First-principles data

formula, space group, measured, method, ΔEf [eV per atom]
SrCaPbSe3, I4mm, -, r²SCAN+rVV10, -1.78
Ti5Sn2H8, #123, -, r²SCAN, -0.47
ScIr2Al, #225, -, r²SCAN, -1.09
Mg4(NO3)(OH)5F2, #1, -, r²SCAN+rVV10, -1.97
BaCa2MgCd5AsP5, #156, -, r²SCAN, -0.80
NaLi7Cu4Pb2Sn2, #111, -, r²SCAN, -0.24
ScNbB2, #38, -, GGA-PBEsol, -0.65
Co2Be2B, #164, -, GGA-PBEsol, -0.02
CdSc4InO8, #216, -, r²SCAN, -3.05
Sc6C2O2N, #12, -, r²SCAN, -1.96
Li12B2P3O4(PO4)3, P21, -, r²SCAN+rVV10, -2.29
TaMoN2, #187, -, r²SCAN, -0.82
Rb2In2O3, #155, -, r²SCAN+rVV10, -1.56
Sc2BS, #166, -, r²SCAN, -1.20
CrVWO6, #102, -, r²SCAN+U, -2.37
titanium(III) oxide, #15, "Ti2O3 (s-A (low-temperature), R-3c): formation enthalpy = -1520.8 kJ/mol (298 K)", r²SCAN+U, -3.15
HfTiTaNb3O8N4, #4, -, HSE, -2.38
rock-salt lithium iodide, -, "formation enthalpy = -270.3 kJ/mol, or -1.401 eV/atom (cubic, 298 K)", r²SCAN+D4, -1.37
ScSiB, #187, -, r²SCAN+rVV10, -0.72
As2Te2Se, #166, -, rev-vdW-DF2, -0.06
TiNb2As2Te2, #164, -, r²SCAN+rVV10, -0.76
Rb2Sn2O3, #62, -, r²SCAN, -1.56
chromium dioxide, #162, CrO2 (P42/mnm): formation enthalpy = -598 kJ/mol (298 K), r²SCAN+U, -1.99
Se2S, #14, -, r²SCAN, 0.04